First-principles data

Formula	System	Functional	Remark	W 5d weight in the hole orbital created by vertical ionization [%]	W 6s weight in the hole orbital created by vertical ionization [%]	r<sub>rms</sub> (ionized orbital, vertical ionization) [Å]
gaseous WF2(NH2)	name: amidodifluorotungsten	ωB97M-V//ωB97X-D3(BJ)	a ground state's spin is unsure	63	35	1.5